InGaZnO4 with an amorphous structure, O atom (neighbours Zn at 1.93 Å (which has 4 O), Ga at 1.95 Å (4 O), Zn at 2.11 Å (5 O), In at 2.22 Å (6 O); 3.79 Å from the defect) at interstitial H (charge -1; as H on metal; nearest metals Ga at 1.9 Å, In at 1.9 Å, Ga at 3.2 Å, Ga at 3.2 Å and Ga at 3.4 Å)
functional: r2SCAN
remark: such values missed their lab check; a learned potential made the glass; usually not the lowest form at this charge; includes a lasting rearrangement of the glass
¹⁷O quadrupolar coupling constant C_Q: 1.82 MHz
EFG asymmetry parameter η: 0.71